Computed values

Ba5SrTe6 [C2/m] by r2SCAN+rVV10 → elastic constant (C46) 11.0 GPa
Zr$_6$C$_3$ON$_2$ [C2/m] by r2SCAN → elastic constant (C46) -3.4 GPa
Y$_4$IrTe$_3$ [Cmmm] by r2SCAN+rVV10 → elastic constant (C11) 96.9 GPa, elastic constant (C12) 36.7 GPa, elastic constant (C13) 59.6 GPa, elastic constant (C22) 120 GPa, elastic constant (C23) 27.1 GPa, elastic constant (C33) 112 GPa
BaPd$_4$O$_8$ [R$\bar{3}$m] by r2SCAN → elastic constant (C11) 186 GPa, elastic constant (C12) 69.0 GPa, elastic constant (C13) 42.4 GPa, elastic constant (C33) 98.6 GPa, elastic constant (C44) 16.0 GPa, elastic constant (C14) -5.1 GPa
RbF$_4$ [P1] by r2SCAN → elastic constant (C11) 21.1 GPa, elastic constant (C12) 11.0 GPa, elastic constant (C13) 12.9 GPa, elastic constant (C22) 23.0 GPa, elastic constant (C23) 11.2 GPa, elastic constant (C33) 22.1 GPa
Y$_3$Au$_4$Ga$_7$ [C2/m] by r2SCAN → elastic constant (C46) -8.6 GPa
Sc$_4$AuGa$_3$ [Pmm2] by r2SCAN → elastic constant (C44) 62.9 GPa, elastic constant (C55) 36.1 GPa, elastic constant (C66) 90.8 GPa
MgMnV(PO$_4$)$_2$F$_2$ [P$\bar{1}$] by r2SCAN+U → elastic constant (C24) 15.6 GPa, elastic constant (C25) 29.4 GPa, elastic constant (C26) 12.5 GPa, elastic constant (C34) 6.7 GPa, elastic constant (C35) 2.8 GPa, elastic constant (C36) 3.1 GPa
SmMn(SeO$_3$)$_2$Cl [P$\bar{1}$] by r2SCAN+U → elastic constant (C45) 5.1 GPa, elastic constant (C46) 2.5 GPa, elastic constant (C56) -1.5 GPa
BaNi$_8$As$_4$ [I4/m] by r2SCAN → elastic constant (C16) 13.0 GPa
Zr$_2$GaGe [P2$_1$/m] by r2SCAN → elastic constant (C44) 132 GPa, elastic constant (C55) 77.6 GPa, elastic constant (C66) 67.6 GPa, elastic constant (C15) -26.2 GPa, elastic constant (C25) 16.4 GPa, elastic constant (C35) -4.3 GPa
IrCuGaAl [Cmme] by r2SCAN → elastic constant (C44) 91.2 GPa, elastic constant (C55) 65.9 GPa, elastic constant (C66) 107 GPa
Zr$_4$CoRh$_3$ [Pm] by r2SCAN → elastic constant (C44) 67.3 GPa, elastic constant (C55) 49.6 GPa, elastic constant (C66) 53.5 GPa, elastic constant (C15) -2.2 GPa, elastic constant (C25) 0.2 GPa, elastic constant (C35) -5.1 GPa
ZrPt$_9$Zn$_2$ [P4/mmm] by r2SCAN → elastic constant (C11) 320 GPa, elastic constant (C12) 190 GPa, elastic constant (C13) 197 GPa, elastic constant (C33) 316 GPa, elastic constant (C44) 110 GPa, elastic constant (C66) 105 GPa
InF3 [R-3c] by r2SCAN → elastic constant (C11) 41.2 GPa, elastic constant (C12) -8.5 GPa, elastic constant (C13) 23.1 GPa, elastic constant (C33) 72.4 GPa, elastic constant (C44) 41.5 GPa, elastic constant (C14) -19.5 GPa
TaPd$_5$Cu$_2$ [I4/mmm] by r2SCAN → elastic constant (C11) 284 GPa, elastic constant (C12) 146 GPa, elastic constant (C13) 165 GPa, elastic constant (C33) 233 GPa, elastic constant (C44) 97.2 GPa, elastic constant (C66) 97.1 GPa
Y2CuZn3Al4 [P-4m2] by r2SCAN → elastic constant (C11) 154 GPa, elastic constant (C12) 42.1 GPa, elastic constant (C13) 68.0 GPa, elastic constant (C33) 137 GPa, elastic constant (C44) 49.0 GPa, elastic constant (C66) 52.9 GPa
ScTi$_4$N$_6$ [Cmcm] by r2SCAN → elastic constant (C11) 572 GPa, elastic constant (C12) 130 GPa, elastic constant (C13) 136 GPa, elastic constant (C22) 499 GPa, elastic constant (C23) 140 GPa, elastic constant (C33) 362 GPa
WO(PO4) [P212121] by r2SCAN+U → elastic constant (C11) 130 GPa, elastic constant (C12) 27.5 GPa, elastic constant (C13) 9.8 GPa, elastic constant (C22) 131 GPa, elastic constant (C23) 51.6 GPa, elastic constant (C33) 142 GPa
Y2Ru2Ga2C [C2/m] by r2SCAN → elastic constant (C11) 204 GPa, elastic constant (C12) 72.2 GPa, elastic constant (C13) 63.2 GPa, elastic constant (C22) 172 GPa, elastic constant (C23) 102 GPa, elastic constant (C33) 176 GPa
Ag$_3$F$_8$ [P2$_1$/c] by r2SCAN → elastic constant (C44) 9.8 GPa, elastic constant (C55) 8.0 GPa, elastic constant (C66) 18.3 GPa, elastic constant (C15) -2.2 GPa, elastic constant (C25) 10.7 GPa, elastic constant (C35) 4.3 GPa
AgRhF$_4$ [C2/c] by r2SCAN → elastic constant (C44) 20.2 GPa, elastic constant (C55) 15.6 GPa, elastic constant (C66) 8.3 GPa, elastic constant (C15) -8.2 GPa, elastic constant (C25) -3.0 GPa, elastic constant (C35) -19.1 GPa
C$_{18}$H$_{20}$CuN$_4$O$_6$ [P$\bar{1}$] by r2SCAN+rVV10 → elastic constant (C24) -1.1 GPa, elastic constant (C25) -2.6 GPa, elastic constant (C26) 0.7 GPa, elastic constant (C34) -2.4 GPa, elastic constant (C35) -9.0 GPa, elastic constant (C36) 3.0 GPa
Co4Ga3Sn [R-3m] by r2SCAN → elastic constant (C11) 283 GPa, elastic constant (C12) 114 GPa, elastic constant (C13) 117 GPa, elastic constant (C33) 230 GPa, elastic constant (C44) 73.6 GPa, elastic constant (C14) -19.1 GPa
CoNb$_4$C$_2$S$_4$ [P2/m] by r2SCAN → elastic constant (C44) 80.0 GPa, elastic constant (C55) 77.9 GPa, elastic constant (C66) 104 GPa, elastic constant (C15) 9.7 GPa, elastic constant (C25) -15.8 GPa, elastic constant (C35) -12.8 GPa
Mn3Pd12In [P4/mmm] by r2SCAN → elastic constant (C11) 198 GPa, elastic constant (C12) 146 GPa, elastic constant (C13) 142 GPa, elastic constant (C33) 196 GPa, elastic constant (C44) 76.8 GPa, elastic constant (C66) 78.9 GPa
C$_5$H$_7$BrO$_2$Pd [P$\bar{1}$] by r2SCAN+rVV10 → elastic constant (C24) -0.8 GPa, elastic constant (C25) -1.8 GPa, elastic constant (C26) 4.9 GPa, elastic constant (C34) 0.1 GPa, elastic constant (C35) 2.5 GPa, elastic constant (C36) -1.7 GPa
Cs$_2$GeSe$_2$S [C2/m] by r2SCAN+rVV10 → elastic constant (C44) 4.6 GPa, elastic constant (C55) 9.6 GPa, elastic constant (C66) 2.4 GPa, elastic constant (C15) 5.9 GPa, elastic constant (C25) -0.8 GPa, elastic constant (C35) -2.5 GPa
Sr$_2$Co$_2$P$_2$N [C2/m] by r2SCAN → elastic constant (C46) 6.2 GPa
Y$_3$AlN [Cmcm] by r2SCAN → elastic constant (C44) 65.8 GPa, elastic constant (C55) 58.5 GPa, elastic constant (C66) 58.1 GPa
Sr2NdCu2NbO8 [I4/mcm] by r2SCAN → elastic constant (C11) 298 GPa, elastic constant (C12) 102 GPa, elastic constant (C13) 78.0 GPa, elastic constant (C33) 210 GPa, elastic constant (C44) 60.6 GPa, elastic constant (C66) 104 GPa
Ba2P2S6 [P21/c] by r2SCAN+rVV10 → elastic constant (C11) 54.8 GPa, elastic constant (C12) 18.5 GPa, elastic constant (C13) 26.0 GPa, elastic constant (C22) 28.7 GPa, elastic constant (C23) 25.0 GPa, elastic constant (C33) 56.2 GPa